Computed values

DFT (PBEsol) predicts that ordered SnSe₀.₅Te₀.₅ in Pmm2 has a volume of 29.0 Å³ per atom.